Simulation summary

formula	space group	method	result	lab value
NaLuO₂	R3̄m	PBEsol, quasi-harmonic to first order	α_L (directional mean, 300 K, PBEsol) 15.2 10⁻⁶/K; thermodynamic Gruneisen parameter γ_th from PBEsol at T = 300 K 1.48; PBEsol thermal pressure coefficient at 300 K 3.98 MPa/K; coefficient of linear thermal expansion parallel to the a axis at 300 K calculated with PBEsol 10.7 10⁻⁶/K; PBEsol linear thermal expansion coefficient along the b axis at 300 K 10.7 10⁻⁶/K; PBEsol linear thermal expansion coefficient along the c axis at 300 K 24.1 10⁻⁶/K	-
calcite-type scandium orthoborate	R3̄c	PBEsol, quasi-harmonic to first order	α_L (directional mean, 300 K, PBEsol) 5.1 10⁻⁶/K; DFT-PBEsol average linear TEC in the range 300–1000 K 6.6 10⁻⁶/K; thermodynamic Gruneisen parameter γ_th from PBEsol at T = 300 K 0.94	linear thermal expansion coefficient 1.24 10⁻⁶/K (calcite type, in the basal plane, 298 K)
AcCu3Tc4O12	Im-3	PBEsol, quasi-harmonic to first order	α_L (directional mean, 300 K, PBEsol) 7.8 10⁻⁶/K; DFT-PBEsol average linear TEC in the range 300–1000 K 9.1 10⁻⁶/K; thermodynamic Gruneisen parameter γ_th from PBEsol at T = 300 K 1.53	-
magnesium metaborate	Ama2	PBEsol, quasi-harmonic to first order	α_L (directional mean, 300 K, PBEsol) 5.4 10⁻⁶/K; DFT-PBEsol average linear TEC in the range 300–1000 K 7.8 10⁻⁶/K; thermodynamic Gruneisen parameter γ_th from PBEsol at T = 300 K 0.98	-
ThHfN₃	Pbam	PBEsol, quasi-harmonic to first order	α_L (directional mean, 300 K, PBEsol) 5.0 10⁻⁶/K; DFT-PBEsol average linear TEC in the range 300–1000 K 6.1 10⁻⁶/K; thermodynamic Gruneisen parameter γ_th from PBEsol at T = 300 K 1.08; PBEsol thermal pressure coefficient at 300 K 2.49 MPa/K	-
lithium fluoride	-	PBEsol, quasi-harmonic to first order	α_L (directional mean, 300 K, PBEsol) 37.8 10⁻⁶/K; thermodynamic Gruneisen parameter γ_th from PBEsol at T = 300 K 1.80	linear thermal expansion coefficient 37 10⁻⁶/K (273 to 373 K), Grüneisen parameter 1.65 (rock salt, low-temperature limit)
CsPaSe₃	Pm3̄m	PBEsol, quasi-harmonic to first order	α_L (directional mean, 300 K, PBEsol) 4.3 10⁻⁶/K; DFT-PBEsol average linear TEC in the range 300–1000 K 4.6 10⁻⁶/K	-
Hf4In3	P6/mmm	PBEsol, quasi-harmonic to first order	α_L (directional mean, 300 K, PBEsol) 9.9 10⁻⁶/K; DFT-PBEsol average linear TEC in the range 300–1000 K 10.2 10⁻⁶/K; thermodynamic Gruneisen parameter γ_th from PBEsol at T = 300 K 1.74; coefficient of linear thermal expansion parallel to the a axis at 300 K calculated with PBEsol 9.0 10⁻⁶/K; PBEsol linear thermal expansion coefficient along the b axis at 300 K 9.0 10⁻⁶/K; PBEsol linear thermal expansion coefficient along the c axis at 300 K 11.8 10⁻⁶/K	-
B2 caesium chloride	-	PBEsol, quasi-harmonic to first order	α_L (directional mean, 300 K, PBEsol) 52.0 10⁻⁶/K; thermodynamic Gruneisen parameter γ_th from PBEsol at T = 300 K 2.31; PBEsol thermal pressure coefficient at 300 K 2.78 MPa/K	linear thermal expansion coefficient 49.5 10⁻⁶/K (B2, 303 to 348 K), Grüneisen parameter 2.03 (CsCl type, 298 K)
Li₂RhPb	F4̄3m	PBEsol, quasi-harmonic to first order	α_L (directional mean, 300 K, PBEsol) 15.7 10⁻⁶/K; DFT-PBEsol average linear TEC in the range 300–1000 K 17.0 10⁻⁶/K; thermodynamic Gruneisen parameter γ_th from PBEsol at T = 300 K 1.51; PBEsol thermal pressure coefficient at 300 K 3.56 MPa/K	-
SrHf(BO3)2	R-3	PBEsol, quasi-harmonic to first order	α_L (directional mean, 300 K, PBEsol) 5.1 10⁻⁶/K; DFT-PBEsol average linear TEC in the range 300–1000 K 6.2 10⁻⁶/K; thermodynamic Gruneisen parameter γ_th from PBEsol at T = 300 K 0.66	-
Sc₄Pt₇Ga₆	Im3̄m	PBEsol, quasi-harmonic to first order	α_L (directional mean, 300 K, PBEsol) 10.2 10⁻⁶/K; DFT-PBEsol average linear TEC in the range 300–1000 K 10.7 10⁻⁶/K; thermodynamic Gruneisen parameter γ_th from PBEsol at T = 300 K 2.00	-
La₄ThP₃S₂	I4/mmm	PBEsol, quasi-harmonic to first order	α_L (directional mean, 300 K, PBEsol) 7.8 10⁻⁶/K; DFT-PBEsol average linear TEC in the range 300–1000 K 8.3 10⁻⁶/K; thermodynamic Gruneisen parameter γ_th from PBEsol at T = 300 K 1.35	-
baddeleyite-type tantalum oxide nitride	-	PBEsol, quasi-harmonic to first order	α_L (directional mean, 300 K, PBEsol) 4.3 10⁻⁶/K; DFT-PBEsol average linear TEC in the range 300–1000 K 5.5 10⁻⁶/K; thermodynamic Gruneisen parameter γ_th from PBEsol at T = 300 K 1.31	-
U₃Zr₂Ir₁₅	P4/mmm	PBEsol, quasi-harmonic to first order	α_L (directional mean, 300 K, PBEsol) 6.5 10⁻⁶/K; DFT-PBEsol average linear TEC in the range 300–1000 K 6.8 10⁻⁶/K; thermodynamic Gruneisen parameter γ_th from PBEsol at T = 300 K 2.26	-
NbV₂	Fd3̄m	PBEsol, quasi-harmonic to first order	α_L (directional mean, 300 K, PBEsol) 6.5 10⁻⁶/K; DFT-PBEsol average linear TEC in the range 300–1000 K 7.0 10⁻⁶/K; thermodynamic Gruneisen parameter γ_th from PBEsol at T = 300 K 1.42	-